Within HSE, electrons in SmOCl (P4/nmm) is found to have a S at carrier concentration 1e+18 cm⁻³ and T = 900 K of -562 μV K⁻¹, a S at carrier concentration 1e+19 cm⁻³ and T = 900 K of -365 μV K⁻¹, a S at carrier concentration 1e+20 cm⁻³ and T = 900 K of -188 μV K⁻¹ and a S at carrier concentration 1e+21 cm⁻³ and T = 900 K of -133 μV K⁻¹.

Within r²SCAN, Ga2Te2Se (Cc, no. 9) is found to have a powder SHG coefficient of 63.9 pm/V, a largest second-harmonic generation d coefficient for all-parallel polarisations of 139 pm/V and a Miller δ of 0.143 pm/V.

VCl3 (P-1, no. 2) (calculated at 300 K) was studied in r2SCAN+U+rVV10, where its phonon frequency below which 50% of the heat is carried for a grain size of 100 nm equals 62 cm⁻¹ and its phonon frequency below which 90% of the heat is carried for a grain size of 100 nm equals 146 cm⁻¹.

Within r²SCAN, BaPd2S4 (P21/m, no. 11) (calculated at 600 K) is found to have an a-axis lattice thermal conductivity of 1.4 W m-1 K-1, a κ_ph ∥ b of 1.9 W m-1 K-1 and a c-axis phonon thermal conductivity k_ph of 1.1 W m-1 K-1.

Within r2SCAN+U, Zn2WO4 (C2/c, no. 15) is found to have a square root of the per-axis mean-square displacement (MSD) of Zn at 298 K of 0.115 Å, a square root of the per-axis mean-square displacement (MSD) of W at 298 K of 0.066 Å and a square root of the per-axis mean-square displacement (MSD) of O at 298 K of 0.090 Å.

Within HSE06 + spin-orbit coupling, n-type conduction in Sr2Zn3O5 (Immm, no. 71) is found to have a maximum PF/τ at 300 K of 2.4 ×10¹⁰ W/(m K² s), a maximum PF/τ at 600 K of 6.5 ×10¹⁰ W/(m K² s) and a maximum PF/τ at 900 K of 13 ×10¹⁰ W/(m K² s).

Na2Mn3Cl8 (R-3m, no. 166) was studied in HSE, where its electronic contribution to the dielectric constant equals 2.76, its refractive index equals 1.66, its n_max − n_min equals 0.077, its normal-incidence reflectance below the band gap equals 0.062 and its electronic polarisability equals 27.8 Å³ per formula unit.

Within r2SCAN + spin-orbit coupling, CuGeIrS4 (Imma, no. 74) (remark: The undoped crystal's own electrons and holes change the coefficient by 10 μV/K or more up to 10¹⁹ per cm³ at 900 K, and the second set's often at heavier doping and lower temperature too. Those values, of which some even have their sign reversed, hang on the gap, and on giving electrons and holes the same relaxation time. r2SCAN usually makes a gap too narrow. HSE06 gives these bands a gap of 1.37 eV) is found to have an undoped electrical conductivity over relaxation time along the a axis at 600 K of 0.0026 ×10¹⁸ per Ω m s, an undoped electrical conductivity over relaxation time along the a axis at 900 K of 0.066 ×10¹⁸ per Ω m s, an intrinsic b-axis conductivity normalised by the relaxation time τ at 600 K of 0.0041 ×10¹⁸ per Ω m s, an intrinsic b-axis conductivity normalised by the relaxation time τ at 900 K of 0.093 ×10¹⁸ per Ω m s, a ratio of c-axis electrical conductivity to relaxation time at 600 K without doping of 0.0029 ×10¹⁸ per Ω m s and a ratio of c-axis electrical conductivity to relaxation time at 900 K without doping of 0.072 ×10¹⁸ per Ω m s.

Rb2PtTe2 (Immm, no. 71) (calculated at 300 K) was studied in r2SCAN+rVV10, where its phonon thermal conductivity equals 1.9 W m-1 K-1, its lattice thermal conductivity κ_pure of isotopically pure material equals 1.9 W m-1 K-1, its lattice thermal conductivity at a grain size of 100 nm equals 1.3 W m-1 K-1, its thermal diffusivity due to phonons equals 1.6 mm²/s, its constant-volume heat capacity equals 1.18 MJ/(m³ K) and its anharmonic phonon linewidth as a percentage of phonon frequency (weighted by heat capacity) equals 2.4.

Ta2S (Pbcm, no. 57) was studied in r²SCAN, where its shortest Ta–S bond length equals 2.43 Å and its shortest Ta–Ta bond length equals 2.81 Å.

Within r²SCAN, SnF4 (I41/amd, no. 141) is found to have an electronic contribution to the dielectric constant of 2.50, an ionic contribution to the dielectric constant of 5.43, a refractive index of 1.58, a n_max − n_min of 0.072, a normal-incidence reflectance below the band gap of 0.051 and an electronic polarisability of 4.68 Å³ per formula unit.

AgZnF3 (R-3, no. 148) was studied in r²SCAN, where its mean onsite force constant of the silver atoms equals 53 N/m, its mean onsite force constant of the zinc atoms equals 177 N/m and its mean onsite force constant of the fluorine atoms equals 90 N/m.